Computed values

compound & space group & method & remark & result & observed \\
\hline
tetragonal Ni$_{9}$Ge$_{2}$As & P4/mmm & r²SCAN & - & heat of formation -0.2 eV per atom & - \\
monoclinic GaMg$_{3}$Ba & P2$_{1}$/m & r²SCAN & - & Drude plasma frequency 3.05 eV; RMS Fermi velocity 4.29 ×10⁵ m/s; ρ$_{0}$ × λ 25.2 ×10⁻¹⁶ Ω m²; minimum unscreened plasma frequency 2.01 eV; largest intraband plasma frequency 3.77 eV; resistivity–mean free path product along the best axis 17.5 ×10⁻¹⁶ Ω m² & - \\
tetragonal Cu$_{2}$Ni$_{9}$V & P4/mmm & r²SCAN & - & net spin moment 0.3 μB per atom & - \\
tetragonal cadmium telluromolybdate (CdMoTeO$_{6}$) & P$\bar{4}$2$_{1}$m & HSE06 & - & computed band-gap energy 4.3 eV & band gap 3.59 eV (tetragonal) \\
monoclinic Al$_{3}$Zn$_{2}$Ag$_{4}$ & C2/m & r²SCAN & - & wavelength of the dip in reflectivity 650 nm; dip reflectance 69 % & - \\
monoclinic Ir$_{3}$RhMn & Cm & r²SCAN & - & Drude plasma frequency 3.56 eV; RMS Fermi velocity 2.85 ×10⁵ m/s; ρ$_{0}$ × λ 12.4 ×10⁻¹⁶ Ω m²; minimum unscreened plasma frequency 2.41 eV; largest intraband plasma frequency 4.61 eV; resistivity–mean free path product along the best axis 8.22 ×10⁻¹⁶ Ω m² & - \\
triclinic AgBaF$_{5}$ & P$\bar{1}$ & r²SCAN & - & elastic stiffness constant C$_{45}$ -2.4 GPa; elastic stiffness constant C$_{46}$ -1.9 GPa; elastic stiffness constant C$_{56}$ 5.3 GPa & - \\
tetragonal Au$_{4}$CuBa$_{2}$Ge$_{3}$ & P$\bar{4}$m2 & r²SCAN & - & modulus of elasticity in shear 27.8 GPa; modulus of elasticity in tension 74.2 GPa; transverse contraction ratio 0.34; ρ 10 g/cc; K 75.3 GPa; universal elastic anisotropy (A$_{U}$) 0.70 & - \\
orthorhombic bismuth arsenate (BiAsO$_{4}$) & Pmn2$_{1}$ & r²SCAN & - & conduction-band density-of-states effective mass 1.6 m₀; 300 K effective density of conduction-band states N$_{C}$ 5.1e+19 cm⁻³; energy separation to the next conduction band 0.22 eV; m$_{h}$ 0.89 m₀; m$_{dh}$* 1.7 m₀; valence-band effective DOS at room temperature 5.7e+19 cm⁻³ & - \\
monoclinic RhCo$_{2}$Zr$_{8}$ & C2/m & r²SCAN & - & unscreened free-carrier plasma energy ħω_p 2.29 eV; smallest eigenvalue of the unscreened plasma frequency tensor 2.03 eV; lowest plasmon energy ħω_pl 16.26 eV; solar-weighted absorptance of an optically thick sample 41 %; visible transmittance T$_{vis}$ at a film thickness of 10 nm 19 %; bandwidth of hyperbolic dispersion 0.00 eV & - \\
Sc4PN2 & Cmcm & r²SCAN & - & 3d-projected electron count per Sc site in the occupied bands 1.7; E$_{F}$-referenced center of mass of the occupied Sc 3d partial DOS -2.78 eV; 3p-projected electron count per P site in the occupied bands 4.1; E$_{F}$-referenced center of mass of the occupied P 3p partial DOS -3.76 eV; 2p-projected electron count per N site in the occupied bands 4.2; E$_{F}$-referenced center of mass of the occupied N 2p partial DOS -4.07 eV & - \\
tetragonal Ag$_{2}$MgSb & I4/mmm & r²SCAN & - & d$_{NN}$(Ag–Ag) 2.99 Å; shortest Mg–Sb distance 2.99 Å & - \\
BaNpTaO6 & P-31c & HSE06 & - & computed band-gap energy 3.0 eV & - \\
rhombohedral In$_{2}$ZnMg & R$\bar{3}$m & r²SCAN & - & lightness in the CIE L*a*b* color space 94; CIE a* 0.00; CIELAB b* -1; chroma in the CIE L*a*b* colour space 1 & - \\
monoclinic ThAlRbSe$_{4}$ & P2$_{1}$/m & r2SCAN+rVV10 & - & V$_{zz}$(Rb) 2.11 ×10²¹ V/m²; EFG asymmetry parameter η at the Rb site 0.46; absolute value of the nuclear quadrupole coupling constant of rubidium 6.83 MHz; highest-frequency Rb NQR line 3.53 MHz; V$_{zz}$(Al) -1.12 ×10²¹ V/m²; EFG asymmetry parameter η at the Al site 0.61 & - \\
monoclinic TcPrBaN$_{4}$ & P2$_{1}$/m & HSE06 & 4f levels left out & computed band-gap energy 2.7 eV & - \\
triclinic C$_{12}$H$_{36}$AgBiI$_{12}$N$_{4}$ & P$\bar{1}$ & r2SCAN+rVV10 & - & elastic stiffness constant C$_{44}$ 11.9 GPa; elastic stiffness constant C$_{55}$ 5.1 GPa; elastic stiffness constant C$_{66}$ 7.2 GPa; elastic stiffness constant C$_{14}$ 0.1 GPa; elastic stiffness constant C$_{15}$ 0.5 GPa; elastic stiffness constant C$_{16}$ -0.2 GPa & - \\
hexagonal ZnPdPr & P$\bar{6}$2m & r²SCAN & - & Pr 5d projected DOS at the Fermi level (states/eV per Pr atom) 1.02; Pd 4d projected DOS at the Fermi level (states/eV per Pd atom) 0.15; Zn 3d projected DOS at the Fermi level (states/eV per Zn atom) 0.007 & - \\
tetragonal Cu$_{2}$BaSe$_{2}$ & I4/mmm & r²SCAN & - & V$_{zz}$(Ba) -2.51 ×10²¹ V/m²; EFG asymmetry parameter η at the Ba site 0.00; absolute value of the nuclear quadrupole coupling constant of barium 14.4 MHz; highest-frequency Ba NQR line 7.18 MHz; V$_{zz}$(Cu) 0.25 ×10²¹ V/m²; EFG asymmetry parameter η at the Cu site 0.00 & - \\
trigonal Ga$_{2}$Cu$_{2}$LaCa & P$\bar{3}$m1 & r²SCAN & - & lightness in the CIE L*a*b* color space 83; CIE a* 5; CIELAB b* 15; chroma in the CIE L*a*b* colour space 16 & - \\
rhombohedral RuCsCl$_{6}$ & R$\bar{3}$m & r2SCAN+rVV10 & - & site-averaged Ru spin moment (incl. induced contributions) 3 μ_B & - \\
CaMg2Zn2Sn2 & R-3m & r²SCAN & - & V$_{zz}$(Ca) -0.12 ×10²¹ V/m²; EFG asymmetry parameter η at the Ca site 0.00; absolute value of the nuclear quadrupole coupling constant of calcium 0.123 MHz; highest-frequency Ca NQR line 0.026 MHz; V$_{zz}$(Mg) 0.12 ×10²¹ V/m²; EFG asymmetry parameter η at the Mg site 0.00 & - \\
cubic CeCs$_{3}$F$_{6}$ & Fm$\bar{3}$m & r2SCAN+U & - & convex hull distance ΔE$_{hull}$ 65 meV atom⁻¹; ρ 4.11 g/cc & - \\
monoclinic C$_{14}$H$_{10}$O$_{4}$S$_{2}$ & C2/c & r2SCAN+rVV10 & - & effective mass of electrons 3.50 m₀ & - \\